{"formula": "SSeW", "case": "freestanding sheet, isotropic in-plane strain of +1.5%", "xc": "GGA-PBEsol", "remark": "doubtful", "ionisation energy [eV]": 5.14}
{"formula": "diantimony tritelluride (Sb2Te3)", "case": "freestanding sheet", "xc": "GGA-PBEsol", "ionisation energy [eV]": 4.96}
{"formula": "GaIn3SSe3", "case": "freestanding sheet, isotropic in-plane strain of -0.75%", "xc": "GGA-PBEsol", "remark": "doubtful", "ionisation energy [eV]": 5.97}
{"formula": "PbFI", "case": "sheet, +1.5% biaxial strain in its plane", "xc": "r2SCAN meta-GGA", "ionisation energy [eV]": 6.95}
{"formula": "InS", "case": "sheet, +1.5% uniaxial strain in its plane, at right angles to a shortest lattice vector, other dimensions held", "xc": "GGA-PBE", "ionisation energy [eV]": 6.29}
{"formula": "AsSbSeTe2", "case": "freestanding sheet", "xc": "HSE06 hybrid DFT", "ionisation energy [eV]": 4.99}
{"formula": "BiInSb4Se6Te3", "case": "freestanding sheet", "xc": "HSE06@PBE", "remark": "doubtful", "ionisation energy [eV]": 5.56}
{"formula": "diarsenic tritelluride (As2Te3)", "case": "freestanding sheet, uniaxial strain of +1.5% parallel to the shortest primitive vector, no Poisson relaxation", "xc": "PBEsol+D3(BJ)", "ionisation energy [eV]": 4.84}
{"formula": "germanium(II) sulfide (GeS)", "case": "freestanding sheet, uniaxial ΔL/L0 = +2.4% along the in-plane direction orthogonal to a shortest lattice vector", "xc": "GGA-PBE", "ionisation energy [eV]": 4.62}
{"formula": "S3Se4TeZr4", "case": "freestanding sheet", "xc": "r2SCAN meta-GGA", "remark": "doubtful", "ionisation energy [eV]": 5.81}
{"formula": "BiS3Sb", "case": "freestanding sheet, isotropic in-plane strain of -1.6%", "xc": "DFT-LDA", "remark": "doubtful", "ionisation energy [eV]": 6.14}
{"formula": "bismuth tellurium iodide (BiTeI)", "case": "freestanding sheet, isotropic in-plane strain of +2%", "xc": "GGA-PBEsol", "remark": "doubtful", "ionisation energy [eV]": 5.98}
{"formula": "PbSn3O4", "case": "sheet, -1.2% uniaxial strain along a shortest lattice vector", "xc": "DFT-LDA", "remark": "doubtful", "ionisation energy [eV]": 4.90}
{"formula": "CuTe2Cl", "case": "sheet, +3.6% biaxial strain in its plane", "xc": "GGA-PBEsol", "ionisation energy [eV]": 5.28}
{"formula": "bismuth tellurium chloride (BiTeCl)", "case": "freestanding sheet", "xc": "SCAN", "remark": "doubtful", "ionisation energy [eV]": 6.08}
{"formula": "Bi2InSbSe6", "case": "freestanding sheet", "xc": "GGA-PBE", "remark": "doubtful", "ionisation energy [eV]": 5.49}
{"formula": "GeSb2Se2Te2", "case": "sheet, +1.5% uniaxial strain along a shortest lattice vector, other dimensions held", "xc": "DFT-LDA", "remark": "doubtful", "ionisation energy [eV]": 6.12}
{"formula": "Ba3SnO4", "case": "sheet, -1% uniaxial strain along a shortest lattice vector", "xc": "LAK", "remark": "doubtful", "ionisation energy [eV]": 3.67}
{"formula": "BiSb3Se6", "case": "freestanding sheet", "xc": "revPBE", "ionisation energy [eV]": 5.31}
{"formula": "Sn2SSe", "case": "sheet", "xc": "GGA-PBEsol", "ionisation energy [eV]": 4.33}
{"formula": "SSe3Ti2", "case": "freestanding sheet, isotropic in-plane strain of +1.5%", "xc": "GGA-PBE", "ionisation energy [eV]": 6.27}
{"formula": "Bi2Sb2SeS2Te3", "case": "sheet", "xc": "DFT-LDA", "ionisation energy [eV]": 5.66}
{"formula": "hafnium(IV) sulfide (HfS2)", "case": "freestanding sheet", "xc": "GGA-PBEsol", "ionisation energy [eV]": 6.40}
{"formula": "SnSSe", "case": "sheet", "xc": "DFT-LDA", "remark": "doubtful", "ionisation energy [eV]": 6.53}